Simulation summary

Calculations on the (2 2 1) face of tetragonal Ta3Si2 (No. 127) with r2SCAN yield a workfunction of 4.3 eV.
Calculations on the (1 1 0) face of cubic TiPtZn2 (No. 225) with LDA yield a workfunction of 4.8 eV.
With r2SCAN+rVV10, we obtain for the (0 0 1) face of orthorhombic GdPt (No. 62) a workfunction of 3.2 eV.
Calculations on the (101) surface of Sc3RuC4 (Immm) with r2SCAN+rVV10 yield a workfunction of 2.9 eV.
Calculations on the (01-18) face of rhombohedral TaW4 (No. 166) with r2SCAN yield a workfunction of 4.5 eV.
Calculations on the (10-11) face of hexagonal BaAl5 (No. 191) with PBEsol yield a workfunction of 3.9 eV.
Calculations on the (2 1 1) face of D8m V5Si3 with r2SCAN yield a workfunction of 4.5 eV.
With r2SCAN, we obtain for the (1 1 6) face of tetragonal CaCo2Ge2 (No. 139) a workfunction of 3.8 eV.
With r2SCAN, we obtain for the (11-23) face of hexagonal CaSmGa (No. 194) a workfunction of 2.9 eV.
Calculations on the (0 0 1) face of monoclinic Eu2Zn2As3 (No. 12) with r2SCAN+rVV10 yield a workfunction of 3.0 eV.
With r2SCAN, we obtain for the (1 1 0) face of orthorhombic Sc2ZrO (No. 65) a workfunction of 3.5 eV.
With r2SCAN, we obtain for the (1 1 0) face of tetragonal Ti3Ge (No. 82) a workfunction of 3.7 eV.
Calculations on the (0 1 0) face of orthorhombic Sr3Ni4Cu2P6 (No. 71) (spin polarisation off) with r2SCAN yield a workfunction of 1.6 eV.
With r2SCAN+rVV10, we obtain for the (10-16) face of hexagonal BaLa3Se4 (No. 194) a workfunction of 2.7 eV.
Calculations on the (115) surface of Cu15CdGa4 (P4/mmm) with r2SCAN yield a workfunction of 4.8 eV.
With r2SCAN, we obtain for the (001) surface of VO2 (C2) a workfunction of 5.1 eV. Experimentally, VO2 (P21/c) has a work function of 4.81 eV.
Calculations on the (0 1 0) face of orthorhombic ThNi5Si3 (No. 63) (spin polarisation off) with r2SCAN yield a workfunction of 3.9 eV.
Calculations on the (10-14) surface of Bi10Te3 (R-3m) with r2SCAN yield a workfunction of 4.1 eV.
Calculations on the (1 0 2) face of orthorhombic Ca3CuSi2 (No. 62) with r2SCAN+rVV10 yield a workfunction of 2.9 eV.
With r2SCAN, we obtain for the (10-10) face of hexagonal MnAl2Si (No. 194) a workfunction of 4.5 eV.
With r2SCAN, we obtain for the (0 0 1) face of orthorhombic BaAu2Ga2 (No. 62) a workfunction of 2.7 eV.
Calculations on the (0 1 5) face of orthorhombic Ti3Ni4Si4 (No. 71) (spin polarisation off) with r2SCAN yield a workfunction of 4.4 eV.
Calculations on the (10-11) face of Chevrel-phase LaMo6Se8 with r2SCAN yield a workfunction of 4.5 eV.
Calculations on the (1 0 4) face of tetragonal Co4Ga3Ge (No. 123) with r2SCAN yield a workfunction of 4.6 eV.
Calculations on the (1 3 0) face of orthorhombic CeSiO (No. 63) with r2SCAN yield a workfunction of 3.2 eV.
Calculations on the (0 2 1) face of orthorhombic La3ZnSi3 (No. 63) with r2SCAN yield a workfunction of 2.5 eV.
With r2SCAN, we obtain for the (1 1 2) face of orthorhombic HfNb3 (No. 71) a workfunction of 4.5 eV.
Calculations on the (210) surface of A15 Nb3Os (Pm-3n) with r2SCAN yield a workfunction of 4.1 eV.
With r2SCAN, we obtain for the (0001) face of trigonal HgSb2 (No. 164) a workfunction of 4.1 eV.
Calculations on the (1 1 0) face of orthorhombic Zr4BN (No. 74) with r2SCAN yield a workfunction of 3.6 eV.
Calculations on the (221) surface of TiMoTc2 (Fm-3m) with r2SCAN+rVV10 yield a workfunction of 4.1 eV.
With r2SCAN, we obtain for the (0 1 1) face of orthorhombic Zr3InC (No. 63) a workfunction of 3.6 eV.